GGA-PBE gives ordered CuGa0.5Al0.5O2 [No. 10] (at 7.5 GPa) (remark: doubtful) a hole mass (harmonic mean over directions) of 1.034 m_e.
PBE0@PBE predicts that YIn2N3 [No. 15] (-1.5% biaxial strain in the (001) plane) has a theoretical band gap of 2.6 eV.